DFT results

CH2CHCH on Si-terminated tetragonal MoSi2(112) was studied in rev-vdW-DF2, where its q_Bader(ads) equals -1.40 e, its work function change upon adsorption at one adsorbate per 1.24 nm² equals -0.32 eV and its highest harmonic vibrational frequency of the adsorbate equals 3025 cm-1.

Mo(321) with adsorbed AlF2 was studied in rev-vdW-DF2, where its q_Bader(ads) equals -0.13 e, its work function change upon adsorption at one adsorbate per 1.11 nm² equals 0.52 eV and its highest harmonic vibrational frequency of the adsorbate equals 749 cm-1.

Within rev-vdW-DF2, O-precovered Ru(0001) (11.8 O per nm²) with adsorbed NH2NH (1.02 nm² cell) is found to have a q_Bader(ads) of -0.11 e, a ΔΦ_ads of -1.20 eV and a highest harmonic vibrational frequency of the adsorbate of 3357 cm-1.

Cl adatom on the Ir(111) surface with an initial Si areal density of 16.5 nm⁻² (1.03 nm² cell) was studied in rev-vdW-DF2 (remark: the layer has a lower arrangement that the search missed; the layer is metastable), where its q_Bader(ads) equals -0.73 e, its ΔΦ_ads equals 0.22 eV and its highest harmonic vibrational frequency of the adsorbate equals 334 cm-1.

HNEtMe adsorbed on hydroxylated monoclinic ZrO2(-111), with 4.5 bridging OH per nm² (coverage 0.75 per nm², intact) was studied in r²SCAN+rVV10, where its total Bader charge summed over the adsorbate atoms, net of nuclear charge equals 0.05 e and its adsorption-induced change in vacuum level, ΔE_vac equals -0.42 eV.

SiMe4 adsorbed on α-cristobalite SiO2(101) with 2.4 OSiMe3 and 2.4 OH per nm² (coverage 0.61 per nm², intact) was studied in r²SCAN+rVV10 (remark: distant slab atoms move, so it may depend on the cell's size; one of several forms of this termination), where its total Bader charge summed over the adsorbate atoms, net of nuclear charge equals 0.00 e and its adsorption-induced change in vacuum level, ΔE_vac equals 0.08 eV.

I-precovered Rh(111) (4.0 I per nm²) with adsorbed PF3 (1.01 nm² cell) was studied in rev-vdW-DF2, where its q_Bader(ads) equals 0.01 e, its ΔΦ_ads equals 0.22 eV and its highest harmonic vibrational frequency of the adsorbate equals 795 cm-1.

Cp adsorbed on Si-terminated C49-TiSi2(021) (axes a < c < b) was studied in rev-vdW-DF2, where its q_Bader(ads) equals -0.61 e, its work function change upon adsorption at one adsorbate per 1.36 nm² equals -0.40 eV and its highest harmonic vibrational frequency of the adsorbate equals 3141 cm-1.